Calculated properties

Crystal  Space group  Case  Method  Remark  top zone-centre optical mode [cm⁻¹]
Cd$_{5}$Mg$_{3}$S$_{7}$Te  Cm  -  PET-OMat-S (machine-learned potential)  without LO-TO splitting  333
BaLiSi  P6$_{3}$/mmc  -  PBEsol  without LO-TO splitting  315
C$_{4}$H$_{12}$F$_{4}$O$_{2}$Se$_{2}$Sn$_{2}$  P$\bar{1}$  at p = 4 GPa  r²SCAN+D3(BJ)  without LO-TO splitting  3223
Nb$_{3}$W$_{7}$  C2/m  -  PET-MAD-S 1.6 (machine-learned potential)  without LO-TO splitting  230
CdAlAsTe  R3m  -  LDA  without LO-TO splitting  330
Ge$_{9}$Si$_{2}$C  P3m1  -  GFN1-xTB (tight binding)  without LO-TO splitting  526
BaMg$_{2}$La  Fm$\bar{3}$m  -  PBEsol  without LO-TO splitting  180
Mg$_{2}$HgBN$_{3}$  I4/mmm  -  PET-OMAD-S (machine-learned potential)  without LO-TO splitting  1689
Li$_{2}$NbVS$_{4}$  P$\bar{6}$m2  -  r²SCAN  without LO-TO splitting  466
PuCoC$_{2}$  Amm2  biaxial ε$_{∥}$ = +1.5%, (001) plane  CHGNet 0.3.0 (machine-learned potential)  without LO-TO splitting  1145
W$_{2}$Fe$_{6}$SiGe$_{3}$  I4mm  -  MACE-MPA-0 (machine-learned potential)  without LO-TO splitting  288
YInMn$_{2}$O$_{7}$  Imma  -  HSE06  without LO-TO splitting  757